When CuAl2-type Ta2Ni (space group I4/mcm) is calculated with SevenNet-l3i5 (machine-learned potential), the enthalpy of formation is -0.25 eV per atom. When SnInSb (space group P3m1, trigonal) is calculated with DFT-PBEsol, the bulk modulus is 42 GPa. We ran MACE-MPA-0 (machine-learned potential) on ZnBaSeS (space group P2/m, monoclinic) and found that its polycrystalline transverse sound velocity is 1.723 km s⁻¹ and its Debye temperature derived from elastic moduli is 175.1 K. We ran DFT-PBEsol on Ti₃Zr₃Ge₂Si (space group P31m, trigonal) and found that its density of states within about 0.4 eV of the Fermi energy is 0.738 states/eV per atom.